Calculated properties

one-shot HSE06 on r2SCAN+rVV10 orbitals and geometries gives a Pca2_1 ZrO₂ (001) slab in vacuum (4 cation layers) (Ps along c, 1 × (F⁻ adsorbed on the + face, F replacing O on the − face) per cell of area 27 Å²) (remark: not checked against measurements; rough, as the bare film leaves this phase) a formation energy per surface charge pair from the bare film and HF, with H₂O as byproduct (negative values are favorable) of -1.286 eV.
one-shot HSE06 on r2SCAN+rVV10 orbitals and geometries gives a T-phase (P42/nmc) HfO₂ (110) film with 6 layers of metal ions and vacuum on both sides (Miller indices refer to a 3.6 × 3.6 × 5.2 Å cell, 2 O per 26 Å² cell on each surface replaced by 2 F each) (remark: not checked against measurements; it may have no barrier to the lower form; the bare film was held to its symmetry; only metastable) a substitution energy per O replaced with 2 F, relative to the clean slab, with HF as reactant and H₂O as by-product (negative if exothermic) of -2.657 eV and an ionisation potential shift relative to the clean slab (measured from the bulk valence band maximum, averaged over the two faces) of 0.00 eV.
r2SCAN+rVV10 predicts that a Pca2_1 Hf₀.₅Zr₀.₅O₂ (001) slab in vacuum (6 cation layers) (polar c axis, alternating Hf/Zr planes, 1 × (F⁻ added to the positive face, O → F on the negative face) per 26 Å² surface cell) (remark: not checked against measurements; rough, as the bare film leaves this phase) has a formation energy per surface charge pair from the bare film and HF, with H₂O as byproduct (negative values are favorable) of -2.122 eV.